Simulation summary

compound, case, theory, remark, result
OH-terminated amorphous HfO2 (6.7 OH nm⁻²), "(cyclopentadienyl)trimethoxohafnium adsorbed on a full inhibitor layer of bis(dimethylamino)dimethylsilane (bound by SiMe2(NMe2)2 + H* → SiC4H12N* + C2H7N; 1.7 per nm²), less one molecule per cell,, 1.19 nm² periodic slab, gas held at 10 Pa", transition-state theory on r²SCAN+rVV10, not checked against measurements; one patch of a glass that a learned potential made; with estimated vibrations, "common logarithm of the fraction of sites occupied by the intact molecule at equilibrium at 250 °C, disregarding reactions -0.9"
hydroxylated m-ZrO2(-111) with 4.5 bridging OH/nm², "MoO2Cl2 adsorbed on a full inhibitor layer of aniline (bound by aniline + OH* → C6H6N* + H2O; 2.3 per nm²), less one molecule per cell,, 1.33 nm² periodic slab, gas held at 10 Pa", transition-state theory on optB88-vdW//r²SCAN+rVV10, not checked against measurements; with estimated vibrations, "common logarithm of the fraction of sites occupied by the intact molecule at equilibrium at 400 °C, disregarding reactions -0.2"
bare Cu(111) slab, "bis(cyclopentadienyl)ruthenium adsorbed on a full inhibitor layer of butylphosphonic acid (bound by BuPO3H2 → PC4H10O3* + ½ H2; 5.4 per nm²), 1.48 nm² periodic slab, gas held at 10 Pa", transition-state theory on r²SCAN+rVV10, not checked against measurements; with estimated vibrations, "common logarithm of the fraction of sites occupied by the intact molecule at equilibrium at 250 °C, disregarding reactions -8.9"
bare Ru(0001) slab, "RuO4 adsorbed on a full inhibitor layer of iodoethane (bound by EtI → C2H4* + I* + ½ H2; 2.5 per nm²), less one molecule per cell,, 1.57 nm² periodic slab, gas held at 10 Pa", transition-state theory on r²SCAN+rVV10, not checked against measurements; with estimated vibrations, "common logarithm of the fraction of sites occupied by the intact molecule at equilibrium at 250 °C, disregarding reactions 0.0"